At the r2SCAN shifted to the HSE06 gap level, orthorhombic Al3NdO7Sr (Cmm2, No. 35) shows a refractive index at 589 nm (along a) of 1.76, a refractive index at 589 nm (along b) of 1.72 and a refractive index at 589 nm (along c) of 1.74.

At the r2SCAN level, tetragonal GeMgNi (I4/mmm, No. 139) shows a field gradient Vzz (Mg) of -0.78 ×10²¹ V/m², a field gradient's asymmetry (Mg) of 0.00, a quadrupole coupling size (Mg) of 3.77 MHz, a highest NQR line (Mg) of 1.13 MHz, a field gradient Vzz (Ni) of -1.65 ×10²¹ V/m² and a field gradient's asymmetry (Ni) of 0.49.